Computed values

Ba3In2P4 (C2/c) by AMSET without the carriers' screening of phonons (r2SCAN's bands fitted to HSE06's, with spin-orbit coupling) -> polar optical phonon (POP) fraction of intrinsic hole scattering at 600 K 98 %, AMSET peak σS² along the most favorable axis divided by σS² along the least favorable axis at equal p-type doping and 600 K 2.8, maximum p-type power factor along the best axis at 600 K from AMSET 5.6 μW/(cm K²), p-type conductivity at p = 10¹⁹ cm⁻³ and 600 K (AMSET) 17 S/cm, hole mobility at p = 10¹⁹ cm⁻³ and 600 K (AMSET) 11 cm²/Vs
In4S3 (Pnnm) by AMSET without the carriers' screening of phonons (r2SCAN's bands fitted to HSE06's, with spin-orbit coupling) -> polar optical phonon (POP) fraction of intrinsic hole scattering at 600 K 93 %, AMSET peak σS² along the most favorable axis divided by σS² along the least favorable axis at equal p-type doping and 600 K 3.3, maximum p-type power factor along the best axis at 600 K from AMSET 8.3 μW/(cm K²), p-type conductivity at p = 10¹⁹ cm⁻³ and 600 K (AMSET) 31 S/cm, hole mobility at p = 10¹⁹ cm⁻³ and 600 K (AMSET) 19 cm²/Vs
Ga2Cu2TeSe3 (C2) by AMSET without the carriers' screening of phonons (r2SCAN's bands fitted to HSE06's, with spin-orbit coupling) -> polar optical phonon (POP) fraction of intrinsic hole scattering at 600 K 95 %, AMSET peak σS² along the most favorable axis divided by σS² along the least favorable axis at equal p-type doping and 600 K 1.1, maximum p-type power factor along the best axis at 600 K from AMSET 24.4 μW/(cm K²), p-type conductivity at p = 10¹⁹ cm⁻³ and 600 K (AMSET) 48 S/cm, hole mobility at p = 10¹⁹ cm⁻³ and 600 K (AMSET) 30 cm²/Vs
Mg2BN2Br (C2/c) by AMSET without the carriers' screening of phonons (r2SCAN's bands fitted to HSE06's, with spin-orbit coupling) -> polar optical phonon (POP) fraction of intrinsic hole scattering at 600 K 97 %, AMSET peak σS² along the most favorable axis divided by σS² along the least favorable axis at equal p-type doping and 600 K 4.6, maximum p-type power factor along the best axis at 600 K from AMSET 3.3 μW/(cm K²), p-type conductivity at p = 10¹⁹ cm⁻³ and 600 K (AMSET) 1 S/cm, hole mobility at p = 10¹⁹ cm⁻³ and 600 K (AMSET) 1 cm²/Vs
Ga4Te3 (Pnnm) by AMSET without the carriers' screening of phonons (r2SCAN's bands fitted to HSE06's, with spin-orbit coupling) -> polar optical phonon (POP) fraction of intrinsic hole scattering at 600 K 94 %, AMSET peak σS² along the most favorable axis divided by σS² along the least favorable axis at equal p-type doping and 600 K 6.5, maximum p-type power factor along the best axis at 600 K from AMSET 11.8 μW/(cm K²), p-type conductivity at p = 10¹⁹ cm⁻³ and 600 K (AMSET) 116 S/cm, hole mobility at p = 10¹⁹ cm⁻³ and 600 K (AMSET) 72 cm²/Vs
ZnCd2Se3 (Cc) by AMSET without the carriers' screening of phonons (r2SCAN's bands fitted to HSE06's, with spin-orbit coupling) -> polar optical phonon (POP) fraction of intrinsic hole scattering at 600 K 95 %, AMSET peak σS² along the most favorable axis divided by σS² along the least favorable axis at equal p-type doping and 600 K 1.1, maximum p-type power factor along the best axis at 600 K from AMSET 9.5 μW/(cm K²), p-type conductivity at p = 10¹⁹ cm⁻³ and 600 K (AMSET) 17 S/cm, hole mobility at p = 10¹⁹ cm⁻³ and 600 K (AMSET) 11 cm²/Vs
LiRbTe (P4/nmm) by AMSET without the carriers' screening of phonons (r2SCAN's bands fitted to HSE06's, with spin-orbit coupling) -> polar optical phonon (POP) fraction of intrinsic hole scattering at 600 K 98 %, AMSET peak σS² along the most favorable axis divided by σS² along the least favorable axis at equal p-type doping and 600 K 19.1, maximum p-type power factor along the best axis at 600 K from AMSET 2.5 μW/(cm K²), p-type conductivity at p = 10¹⁹ cm⁻³ and 600 K (AMSET) 6 S/cm, hole mobility at p = 10¹⁹ cm⁻³ and 600 K (AMSET) 4 cm²/Vs
KAlSb4 (Pnma) by AMSET without the carriers' screening of phonons (r2SCAN's bands fitted to HSE06's, with spin-orbit coupling) -> polar optical phonon (POP) fraction of intrinsic hole scattering at 600 K 88 %, AMSET peak σS² along the most favorable axis divided by σS² along the least favorable axis at equal p-type doping and 600 K 8.9, maximum p-type power factor along the best axis at 600 K from AMSET 20.2 μW/(cm K²), p-type conductivity at p = 10¹⁹ cm⁻³ and 600 K (AMSET) 116 S/cm, hole mobility at p = 10¹⁹ cm⁻³ and 600 K (AMSET) 72 cm²/Vs
LaGaSe2 (Pm) by AMSET without the carriers' screening of phonons (r2SCAN's bands fitted to HSE06's, with spin-orbit coupling) -> polar optical phonon (POP) fraction of intrinsic hole scattering at 600 K 97 %, AMSET peak σS² along the most favorable axis divided by σS² along the least favorable axis at equal p-type doping and 600 K 2.3, maximum p-type power factor along the best axis at 600 K from AMSET 17.8 μW/(cm K²), p-type conductivity at p = 10¹⁹ cm⁻³ and 600 K (AMSET) 53 S/cm, hole mobility at p = 10¹⁹ cm⁻³ and 600 K (AMSET) 33 cm²/Vs
Te2Se3Br (P-1) by AMSET without the carriers' screening of phonons (r2SCAN's bands fitted to HSE06's, with spin-orbit coupling) -> polar optical phonon (POP) fraction of intrinsic hole scattering at 600 K 91 %, AMSET peak σS² along the most favorable axis divided by σS² along the least favorable axis at equal p-type doping and 600 K 26.5, maximum p-type power factor along the best axis at 600 K from AMSET 8.9 μW/(cm K²), p-type conductivity at p = 10¹⁹ cm⁻³ and 600 K (AMSET) 6 S/cm, hole mobility at p = 10¹⁹ cm⁻³ and 600 K (AMSET) 4 cm²/Vs
Be4Te3Se (P-4m2) by AMSET without the carriers' screening of phonons (r2SCAN's bands fitted to HSE06's, with spin-orbit coupling) -> polar optical phonon (POP) fraction of intrinsic hole scattering at 600 K 85 %, AMSET peak σS² along the most favorable axis divided by σS² along the least favorable axis at equal p-type doping and 600 K 2.8, maximum p-type power factor along the best axis at 600 K from AMSET 15.1 μW/(cm K²), p-type conductivity at p = 10¹⁹ cm⁻³ and 600 K (AMSET) 69 S/cm, hole mobility at p = 10¹⁹ cm⁻³ and 600 K (AMSET) 43 cm²/Vs
InZnPS (R3m) by AMSET without the carriers' screening of phonons (r2SCAN's bands fitted to HSE06's, with spin-orbit coupling) -> polar optical phonon (POP) fraction of intrinsic hole scattering at 600 K 94 %, AMSET peak σS² along the most favorable axis divided by σS² along the least favorable axis at equal p-type doping and 600 K 19.1, maximum p-type power factor along the best axis at 600 K from AMSET 21.1 μW/(cm K²), p-type conductivity at p = 10¹⁹ cm⁻³ and 600 K (AMSET) 30 S/cm, hole mobility at p = 10¹⁹ cm⁻³ and 600 K (AMSET) 19 cm²/Vs
tetradymite (Bi2Te2S), temperature: 600, carriers: holes, doping: 19 by r2SCAN meta-GGA -> polar optical phonon (POP) fraction of intrinsic hole scattering at 600 K 88 %, 1/τ_POP (holes, pure crystal, 600 K) 139.7 per ps, DP constant for holes 4.7 eV, clamped-ion permittivity ε_∞ used for AMSET transport calculations 17.7
CdSiP2 (I-42d) by AMSET without the carriers' screening of phonons (r2SCAN's bands fitted to HSE06's, with spin-orbit coupling) -> polar optical phonon (POP) fraction of intrinsic hole scattering at 600 K 93 %, AMSET peak σS² along the most favorable axis divided by σS² along the least favorable axis at equal p-type doping and 600 K 1.2, maximum p-type power factor along the best axis at 600 K from AMSET 36.2 μW/(cm K²), p-type conductivity at p = 10¹⁹ cm⁻³ and 600 K (AMSET) 49 S/cm, hole mobility at p = 10¹⁹ cm⁻³ and 600 K (AMSET) 31 cm²/Vs
stannite-type InZn2CuSe4 by AMSET without the carriers' screening of phonons (r2SCAN's bands fitted to HSE06's, with spin-orbit coupling) -> polar optical phonon (POP) fraction of intrinsic hole scattering at 600 K 97 %, AMSET peak σS² along the most favorable axis divided by σS² along the least favorable axis at equal p-type doping and 600 K 1.0, maximum p-type power factor along the best axis at 600 K from AMSET 18.4 μW/(cm K²), p-type conductivity at p = 10¹⁹ cm⁻³ and 600 K (AMSET) 27 S/cm, hole mobility at p = 10¹⁹ cm⁻³ and 600 K (AMSET) 17 cm²/Vs
spinel CdLu2Se4 by AMSET without the carriers' screening of phonons (r2SCAN's bands fitted to HSE06's, with spin-orbit coupling) -> polar optical phonon (POP) fraction of intrinsic hole scattering at 600 K 98 %, AMSET peak σS² along the most favorable axis divided by σS² along the least favorable axis at equal p-type doping and 600 K 1.0, maximum p-type power factor along the best axis at 600 K from AMSET 6.2 μW/(cm K²), p-type conductivity at p = 10¹⁹ cm⁻³ and 600 K (AMSET) 13 S/cm, hole mobility at p = 10¹⁹ cm⁻³ and 600 K (AMSET) 8 cm²/Vs
CdMgSi2P4 (I-4) by AMSET without the carriers' screening of phonons (r2SCAN's bands fitted to HSE06's, with spin-orbit coupling) -> polar optical phonon (POP) fraction of intrinsic hole scattering at 600 K 87 %, AMSET peak σS² along the most favorable axis divided by σS² along the least favorable axis at equal p-type doping and 600 K 1.2, maximum p-type power factor along the best axis at 600 K from AMSET 29.6 μW/(cm K²), p-type conductivity at p = 10¹⁹ cm⁻³ and 600 K (AMSET) 24 S/cm, hole mobility at p = 10¹⁹ cm⁻³ and 600 K (AMSET) 15 cm²/Vs
Sn3BaS4 (Pm) by AMSET without the carriers' screening of phonons (r2SCAN's bands fitted to HSE06's, with spin-orbit coupling) -> polar optical phonon (POP) fraction of intrinsic hole scattering at 600 K 96 %, AMSET peak σS² along the most favorable axis divided by σS² along the least favorable axis at equal p-type doping and 600 K 11.1, maximum p-type power factor along the best axis at 600 K from AMSET 8.2 μW/(cm K²), p-type conductivity at p = 10¹⁹ cm⁻³ and 600 K (AMSET) 29 S/cm, hole mobility at p = 10¹⁹ cm⁻³ and 600 K (AMSET) 18 cm²/Vs
AlCuSeS (I212121) by AMSET without the carriers' screening of phonons (r2SCAN's bands fitted to HSE06's, with spin-orbit coupling) -> polar optical phonon (POP) fraction of intrinsic hole scattering at 600 K 98 %, AMSET peak σS² along the most favorable axis divided by σS² along the least favorable axis at equal p-type doping and 600 K 1.5, maximum p-type power factor along the best axis at 600 K from AMSET 23.8 μW/(cm K²), p-type conductivity at p = 10¹⁹ cm⁻³ and 600 K (AMSET) 11 S/cm, hole mobility at p = 10¹⁹ cm⁻³ and 600 K (AMSET) 7 cm²/Vs
GaAgSeS (Cc) by AMSET without the carriers' screening of phonons (r2SCAN's bands fitted to HSE06's, with spin-orbit coupling) -> polar optical phonon (POP) fraction of intrinsic hole scattering at 600 K 92 %, AMSET peak σS² along the most favorable axis divided by σS² along the least favorable axis at equal p-type doping and 600 K 1.9, maximum p-type power factor along the best axis at 600 K from AMSET 9.5 μW/(cm K²), p-type conductivity at p = 10¹⁹ cm⁻³ and 600 K (AMSET) 14 S/cm, hole mobility at p = 10¹⁹ cm⁻³ and 600 K (AMSET) 9 cm²/Vs
BaAgTeF (P4/nmm) by AMSET without the carriers' screening of phonons (r2SCAN's bands fitted to HSE06's, with spin-orbit coupling) -> polar optical phonon (POP) fraction of intrinsic hole scattering at 600 K 99 %, AMSET peak σS² along the most favorable axis divided by σS² along the least favorable axis at equal p-type doping and 600 K 500.8, maximum p-type power factor along the best axis at 600 K from AMSET 4.1 μW/(cm K²), p-type conductivity at p = 10¹⁹ cm⁻³ and 600 K (AMSET) 11 S/cm, hole mobility at p = 10¹⁹ cm⁻³ and 600 K (AMSET) 7 cm²/Vs
Y2TeSe2 (Immm) by AMSET without the carriers' screening of phonons (r2SCAN's bands fitted to HSE06's, with spin-orbit coupling) -> polar optical phonon (POP) fraction of intrinsic hole scattering at 600 K 98 %, AMSET peak σS² along the most favorable axis divided by σS² along the least favorable axis at equal p-type doping and 600 K 5.3, maximum p-type power factor along the best axis at 600 K from AMSET 8.9 μW/(cm K²), p-type conductivity at p = 10¹⁹ cm⁻³ and 600 K (AMSET) 16 S/cm, hole mobility at p = 10¹⁹ cm⁻³ and 600 K (AMSET) 10 cm²/Vs
Ag2Ga2SeS3 (C2) by AMSET without the carriers' screening of phonons (r2SCAN's bands fitted to HSE06's, with spin-orbit coupling) -> polar optical phonon (POP) fraction of intrinsic hole scattering at 600 K 91 %, AMSET peak σS² along the most favorable axis divided by σS² along the least favorable axis at equal p-type doping and 600 K 1.4, maximum p-type power factor along the best axis at 600 K from AMSET 8.3 μW/(cm K²), p-type conductivity at p = 10¹⁹ cm⁻³ and 600 K (AMSET) 9 S/cm, hole mobility at p = 10¹⁹ cm⁻³ and 600 K (AMSET) 6 cm²/Vs
GaInCu2Te4 (I-4), temperature: 600, bands: hse06, carriers: holes, doping: 19 by AMSET without the carriers' screening of phonons (r2SCAN's bands fitted to HSE06's, without spin-orbit coupling) -> polar optical phonon (POP) fraction of intrinsic hole scattering at 600 K 85 %, 1/τ_POP (holes, pure crystal, 600 K) 44.9 per ps, p-type conductivity at p = 10¹⁹ cm⁻³ and 600 K (AMSET) 85 S/cm, AMSET-predicted Seebeck coefficient α at n_h = 10¹⁹ cm⁻³ and T = 600 K 441 μV/K
ScAgSe2 (P212121) by AMSET without the carriers' screening of phonons (r2SCAN's bands fitted to HSE06's, with spin-orbit coupling) -> polar optical phonon (POP) fraction of intrinsic hole scattering at 600 K 98 %, AMSET peak σS² along the most favorable axis divided by σS² along the least favorable axis at equal p-type doping and 600 K 2.6, maximum p-type power factor along the best axis at 600 K from AMSET 5.7 μW/(cm K²), p-type conductivity at p = 10¹⁹ cm⁻³ and 600 K (AMSET) 21 S/cm, hole mobility at p = 10¹⁹ cm⁻³ and 600 K (AMSET) 13 cm²/Vs
Bi2Ba4O (I4mm) by AMSET without the carriers' screening of phonons (r2SCAN's bands fitted to HSE06's, with spin-orbit coupling) -> polar optical phonon (POP) fraction of intrinsic hole scattering at 600 K 98 %, AMSET peak σS² along the most favorable axis divided by σS² along the least favorable axis at equal p-type doping and 600 K 59.6, maximum p-type power factor along the best axis at 600 K from AMSET 6.2 μW/(cm K²), p-type conductivity at p = 10¹⁹ cm⁻³ and 600 K (AMSET) 66 S/cm, hole mobility at p = 10¹⁹ cm⁻³ and 600 K (AMSET) 41 cm²/Vs
GaIn3P4 (P-43m) by AMSET without the carriers' screening of phonons (r2SCAN's bands fitted to HSE06's, with spin-orbit coupling) -> polar optical phonon (POP) fraction of intrinsic hole scattering at 600 K 86 %, AMSET peak σS² along the most favorable axis divided by σS² along the least favorable axis at equal p-type doping and 600 K 1.0, maximum p-type power factor along the best axis at 600 K from AMSET 40.7 μW/(cm K²), p-type conductivity at p = 10¹⁹ cm⁻³ and 600 K (AMSET) 55 S/cm, hole mobility at p = 10¹⁹ cm⁻³ and 600 K (AMSET) 34 cm²/Vs
GaInCu2S4 (I-42m) by AMSET without the carriers' screening of phonons (r2SCAN's bands fitted to HSE06's, with spin-orbit coupling) -> polar optical phonon (POP) fraction of intrinsic hole scattering at 600 K 96 %, AMSET peak σS² along the most favorable axis divided by σS² along the least favorable axis at equal p-type doping and 600 K 1.2, maximum p-type power factor along the best axis at 600 K from AMSET 27.2 μW/(cm K²), p-type conductivity at p = 10¹⁹ cm⁻³ and 600 K (AMSET) 21 S/cm, hole mobility at p = 10¹⁹ cm⁻³ and 600 K (AMSET) 13 cm²/Vs
chalcopyrite ZnSiAs2 by AMSET without the carriers' screening of phonons (r2SCAN's bands fitted to HSE06's, with spin-orbit coupling) -> polar optical phonon (POP) fraction of intrinsic hole scattering at 600 K 88 %, AMSET peak σS² along the most favorable axis divided by σS² along the least favorable axis at equal p-type doping and 600 K 1.1, maximum p-type power factor along the best axis at 600 K from AMSET 41.9 μW/(cm K²), p-type conductivity at p = 10¹⁹ cm⁻³ and 600 K (AMSET) 123 S/cm, hole mobility at p = 10¹⁹ cm⁻³ and 600 K (AMSET) 77 cm²/Vs
Nb2SiTe4 (P-1) by AMSET without the carriers' screening of phonons (r2SCAN's bands fitted to HSE06's, with spin-orbit coupling) -> polar optical phonon (POP) fraction of intrinsic hole scattering at 600 K 83 %, AMSET peak σS² along the most favorable axis divided by σS² along the least favorable axis at equal p-type doping and 600 K 1.4, maximum p-type power factor along the best axis at 600 K from AMSET 41.0 μW/(cm K²), p-type conductivity at p = 10¹⁹ cm⁻³ and 600 K (AMSET) 117 S/cm, hole mobility at p = 10¹⁹ cm⁻³ and 600 K (AMSET) 65 cm²/Vs
In2CdSiAs4 (I-42m) by AMSET without the carriers' screening of phonons (r2SCAN's bands fitted to HSE06's, with spin-orbit coupling) -> polar optical phonon (POP) fraction of intrinsic hole scattering at 600 K 90 %, AMSET peak σS² along the most favorable axis divided by σS² along the least favorable axis at equal p-type doping and 600 K 1.2, maximum p-type power factor along the best axis at 600 K from AMSET 33.4 μW/(cm K²), p-type conductivity at p = 10¹⁹ cm⁻³ and 600 K (AMSET) 72 S/cm, hole mobility at p = 10¹⁹ cm⁻³ and 600 K (AMSET) 45 cm²/Vs
MgCdSi2As4 (I-4) by AMSET without the carriers' screening of phonons (r2SCAN's bands fitted to HSE06's, with spin-orbit coupling) -> polar optical phonon (POP) fraction of intrinsic hole scattering at 600 K 92 %, AMSET peak σS² along the most favorable axis divided by σS² along the least favorable axis at equal p-type doping and 600 K 1.1, maximum p-type power factor along the best axis at 600 K from AMSET 24.5 μW/(cm K²), p-type conductivity at p = 10¹⁹ cm⁻³ and 600 K (AMSET) 59 S/cm, hole mobility at p = 10¹⁹ cm⁻³ and 600 K (AMSET) 37 cm²/Vs